First-principles data

According to r²SCAN, Sc2CoLi in Fm-3m (keeping the LiRhSc2 lattice) (remark: doubtful: differences from other cells or methods may come from unequal k-meshes, smearings or other settings) has a minimum optical phonon frequency ω_min at the Γ point (imaginary modes negative) of 153.3 cm^-1.

At the GGA-PBEsol level, Cd2Mg in C2/m shows a cell length a of 11.38 Å, a cell parameter along the b axis of 3.118 Å, a unit cell dimension c of 7.275 Å, a ρ of 6.708 g cm⁻³, an average nearest-neighbour interatomic distance of 3.022 Å and a lattice parameter β (conventional cell) of 107.1 deg.